Simulation summary

PBEsol on HSE06+D3(BJ) geometries run on amorphous SiO2 on single-layer MoS2, S vacancy with added 2 F (charge -1; spin moment 1 μB; 0.7 Å into the monolayer MoS2 from the interface; nearest its centre are F at 1.6 Å, S at 2.0 Å and O at 2.1 Å) in a stack (remark: atoms' shifts narrowly missed their lab check; one small model of the interface; includes a wider rearrangement of the stack; atoms move off their sites) finished: initial-state Mo 3d binding-energy shift caused by the defect (one atom 4.8 Å from the defect's centre) = -0.27 eV, initial-state S 2p binding-energy shift caused by the defect (one atom 4.8 Å from the defect's centre) = -0.29 eV, initial-state O 1s binding-energy shift caused by the defect (one atom 5.2 Å from the defect's centre) = -1.71 eV, initial-state O 1s binding-energy shift caused by the defect (one atom 5.4 Å from the defect's centre) = -0.77 eV
PBEsol on r2SCAN geometries run on Mo(110)/a-Al2O3/Mo(110) stack with 6.2 extra O atoms per nm², interstitial C (in the electrode's outer plane; nearest its centre are C at 0.0 Å, Mo at 2.0 Å and Mo at 2.0 Å) in a stack (remark: atoms' shifts narrowly missed their lab check; one small model of the interface; the stack has a lower, rebuilt form; includes a wider rearrangement of the stack) finished: initial-state Mo 3d binding-energy shift caused by the defect (one atom 2.0 Å from the defect's centre, the lower in value of 2 sorts there) = -0.11 eV, initial-state Mo 3d binding-energy shift caused by the defect (one atom 2.0 Å from the defect's centre, the higher in value of 2 sorts there) = -0.03 eV, initial-state Mo 3d binding-energy shift caused by the defect (mean over 3 atoms 2.2 Å from the defect's centre) = -0.06 eV, initial-state O 1s binding-energy shift caused by the defect (one atom 2.8 Å from the defect's centre, the lower in value of 2 sorts there) = -0.40 eV, initial-state O 1s binding-energy shift caused by the defect (one atom 2.8 Å from the defect's centre, the higher in value of 2 sorts there) = -0.15 eV, initial-state O 1s binding-energy shift caused by the defect (one atom 3.3 Å from the defect's centre) = -0.29 eV